First-principles data

DFT-PBEsol run on Na2CdSnSe4 in I-4 finished: formation energy = -0.69 eV/atom
DFT-PBEsol run on Y3ZrRh4 in P4/mmm finished: formation energy = -0.80 eV/atom
DFT-PBEsol run on Fe5Co2Ni in P42/mmc finished: formation energy = 0.01 eV/atom
AM05 run on Ta5WV4 in P4/mmm (remark: doubtful: it includes the strain energy of another functional's geometry) finished: formation energy = 0.02 eV/atom